| Compound | Functional | Remark | Result |
|---|---|---|---|
| amorphous SnZnInGaOx (Sn:Zn:In:Ga = 51:18:17:14) | r²SCAN+rVV10 | a learned potential made the glass | constant-volume specific heat (harmonic approximation, 100 K) 0.171 kJ/(kg K); constant-volume specific heat (harmonic approximation, 150 K) 0.252 kJ/(kg K); constant-volume specific heat (harmonic approximation, 200 K) 0.315 kJ/(kg K); constant-volume specific heat (harmonic approximation, 250 K) 0.362 kJ/(kg K); constant-volume specific heat (harmonic approximation, 300 K) 0.397 kJ/(kg K); constant-volume specific heat (harmonic approximation, 400 K) 0.441 kJ/(kg K) |
| amorphous NbTaTeOx (Nb:Ta:Te = 35:7:58) | r²SCAN+rVV10 | a learned potential made the glass | constant-volume specific heat (harmonic approximation, 100 K) 0.180 kJ/(kg K); constant-volume specific heat (harmonic approximation, 150 K) 0.259 kJ/(kg K); constant-volume specific heat (harmonic approximation, 200 K) 0.318 kJ/(kg K); constant-volume specific heat (harmonic approximation, 250 K) 0.363 kJ/(kg K); constant-volume specific heat (harmonic approximation, 300 K) 0.395 kJ/(kg K); constant-volume specific heat (harmonic approximation, 400 K) 0.438 kJ/(kg K) |
| amorphous InSiSnWOx (In:Si:Sn:W = 76:13:6:5) | r²SCAN+rVV10 | a learned potential made the glass | constant-volume specific heat (harmonic approximation, 500 K) 0.442 kJ/(kg K); constant-volume specific heat (harmonic approximation, 600 K) 0.457 kJ/(kg K) |
| amorphous Ge–Te–Se (8 at.% Ge, 20 at.% Te and 72 at.% Se) | r²SCAN+rVV10 | a learned potential made the glass | constant-volume specific heat (harmonic approximation, 500 K) 0.278 kJ/(kg K); constant-volume specific heat (harmonic approximation, 600 K) 0.280 kJ/(kg K) |